KRhSe2 (P-3m1) was studied in r²SCAN, where its hole effective mass (harmonic mean over directions) equals 1.421 m_e.
Within r²SCAN, Ba5Bi2O2 (C2/m, no. 12) (remark: doubtful) is found to have a hole effective mass (harmonic mean over directions) of 1.259 m_e.
Within r2SCAN+D3(BJ)-ATM, KCuS (Pnma, no. 62) (remark: doubtful) is found to have a hole effective mass (harmonic mean over directions) of 0.973 m_e.
ordered Cd0.2Zn0.8Te (Cm, no. 8) was studied in SCAN+rVV10, where its hole effective mass (harmonic mean over directions) equals 0.196 m_e.
Within r2SCAN+D3(BJ), a sheet of Te2As2S (R-3m) (2 layers) (remark: doubtful) is found to have a hole effective mass (harmonic mean over directions) of 0.276 m_e.
Within rVV10, ordered Si0.25Ge0.75S2 (P1, no. 1) (remark: doubtful) is found to have a hole effective mass (harmonic mean over directions) of 1.417 m_e.
Within HLE16, Rb2Na4AsP (Pmm2, no. 25) (remark: doubtful) is found to have a hole effective mass (harmonic mean over directions) of 1.457 m_e.
Within rev-vdW-DF2, Zn2HgS3 (Cmc21) is found to have a hole effective mass (harmonic mean over directions) of 0.292 m_e.